First-principles data

formula, functional, Si-I distance in the transition state (breaking bond) [Å], magnitude of the transition state's imaginary frequency (rigid slab) [cm-1], net Bader charge on the adsorbate in the transition state [e], zero-point correction to the forward barrier [eV]
surface reaction cyclo[CH(SiI2)CHCHCHCH]* → cyclo[CH(SiI)CHCHCHCH]* + I* over the Si-terminated (111) plane of NiSi2, rev-vdW-DF2, 3.34, 107, -1.52, -0.02
the reaction SiBr2I* → SiBr2* + I* on Si-terminated ZrSi2(021) (axes c < a < b), rev-vdW-DF2, 3.04, 10, -0.64, -0.01